Calculated properties

V2Pd in P4/nmm, #129
functional: r²SCAN
incompressibility: 167 GPa

MnRh4Al5 in P4/mmm, #123
functional: r²SCAN
incompressibility: 176 GPa

Gd4Al4O11 in Pm, #6
functional: r²SCAN
incompressibility: 182 GPa

Ir6GaAl5 in Cmmm, #65
functional: r²SCAN
incompressibility: 252 GPa